First-principles data

BaSr2Sn3O9 in C2 was studied in HSE06, where its calculated electronic band gap equals 3.25 eV.

zinc titanium niobium oxide (ZnTiNb₂O₈) in C2/c was studied in r2SCAN, where its calculated electronic band gap equals 3.29 eV.

hafnium telluride (Hf₂Te) in C2/m was studied in PBEsol, where its calculated electronic band gap equals 0.00 eV.

Within HSE06, ordered Mg₀.₈Zn₀.₂O in I4/m is found to have a calculated electronic band gap of 5.27 eV.